DFT results

r2SCAN+rVV10 run on hydroxylated m-HfO2(001) (7.6 bridging OH nm⁻²), reaction O-H* + AlEt3 → O-AlEt2* + C2H6 (first ligand exchange), in-plane supercell area of 1.06 nm² finished: zero-point energy correction to the activation barrier from the adsorbed state = -0.09 eV, ZPE correction to the TS energy (relative to separated reactants) = -0.05 eV, ZPE correction to the pre-reaction adsorption energy = 0.04 eV, zero-point energy correction to the reaction energy (separated reactants to separated products) = 0.03 eV
r2SCAN+rVV10 run on 2×1-reconstructed Ge(001), otherwise H-terminated, reaction SiH2CH3* + H* → SiH2* + CH4(g) (elimination from an adsorbed fragment; the group's CH3 leaves with the other site's H) at the two atoms of one dimer (Ge-SiH2CH3 and Ge-H), A = 2.56 nm² per surface cell finished: ΔZPE of the activation barrier, relative to the path's initial state = -0.07 eV
r2SCAN+rVV10 run on clean GaAs (110) facet, reaction CCl4(g) → CCl3* + Cl* (dissociative adsorption; CCl3 goes to the As atom and Cl to the Ga atom) at two top atoms that face each other across a trough (bare Ga and bare As), A = 1.35 nm² per surface cell (remark: its electronic state is in doubt) finished: zero-point energy correction to the activation energy from the adsorbed state = -0.02 eV, ZPE correction to the transition state energy, referenced to the separated reactants = -0.01 eV
r2SCAN+rVV10 run on (0001) surface of α-Al2O3, hydroxylated with 15.3 bridging OH per nm², reaction O-H* + B(OiPr)3 → O-B(OiPr)2* + iPrOH (first ligand exchange), in-plane supercell area of 1.37 nm² finished: zero-point energy correction to the activation barrier from the adsorbed state = -0.13 eV, ZPE correction to the TS energy (relative to separated reactants) = -0.13 eV, ZPE correction to the pre-reaction adsorption energy = 0.00 eV, zero-point energy correction to the reaction energy (separated reactants to separated products) = -0.03 eV